compound, system, theory, remark, centroid of the Se p resonance in the conduction band relative to E_VBM [eV], bottom of the Se p level in the conduction band (above the valence band edge) [eV], upper bound of the Se p resonance in the conduction band above the VBM [eV], filling of the Se p level in the conduction band [%], share on Se of the Se p level in the conduction band [%]
SnO2 (P42/mnm) with Se on 4.17% of the Sn sites (1.1×10²¹ cm⁻³), "periodic array of neutral dopants, at the undoped r2SCAN lattice, no spin-orbit coupling", TASK on r2SCAN geometries, not checked against measurements, 5.20, 4.79, 5.84, 0.0, 37